Computed values

According to LDA, the (101) surface of Mg-Sn compound Mg2Sn5 (P4/mbm) (7.7-Å-thick slab) has a vacuum work function of 4.1 eV.
At the r²SCAN+SOC level, the (001) surface of La5RuTe4 (lanthanum ruthenium telluride) (I4/m) (9.6-Å-thick slab) shows a vacuum work function of 3.2 eV.
At the SCAN+rVV10 level, the (100) surface of HfTi2O (hafnium titanium oxide) (Cmmm) (9.2-Å-thick slab) shows a vacuum work function of 4.1 eV.
According to HSE06, the (001) surface of Cr-Al compound CrAl2 (I4_1/amd) (17.3-Å-thick slab) has a vacuum work function of 4.5 eV.